monoclinic CdZn5S6 [No. 8] by Stillinger-Weber (force field) => volume 20.6 Å³ per atom
hexagonal WMoSe2Te2 [No. 187], -0.75% isotropic strain within the (0001) plane by optB88-vdW => volume 24.0 Å³ per atom
Ba2ZrSnO6 [P4/mmm] by MACE-MPA-0 (machine-learned potential) => volume 15.0 Å³ per atom
fluorite-type tin dioxide by LAK => computed smallest direct gap 2.405 eV [experiment: SnO2 (rutile, P42/mnm): band gap = 3.7 eV]
trigonal InGa2ScN4 [No. 156] by GGA-PBEsol => density 5.635 g/cm³, mean distance to the nearest neighbour 1.999 Å, lattice constant a 3.343 Å, lattice constant c 10.81 Å, mean distance from the Sc site to its 4 nearest neighbours 2.064 Å
SnGeSi2O8 [Pm] by GGA-PBEsol => mean electron effective mass 0.33 electron masses
trigonal ordered WS0.75Se1.25 [No. 156] by HSE06@PBE => computed band gap 1.19 eV
monoclinic yttrium sesquichloride [No. 12], +3.6% isotropic strain within the (001) plane by PET-OMat-S+D3(BJ) (machine-learned potential) => volume 26.7 Å³ per atom
tungsten disulfide, atomically thin sheet, +3% uniaxial strain along the shortest lattice vector by LDA => electron affinity 4.28 eV
monoclinic NaCoTi3O8 [No. 8] by r²SCAN => net magnetic moment 0.00 μB per atom
orthorhombic GaAl2As3 [No. 44] by PBE0@PBE => computed smallest direct gap 2.824 eV
InAlSb2 [P3m1], -1.5% biaxial strain in the (0001) plane by r²SCAN => computed band gap 0.92 eV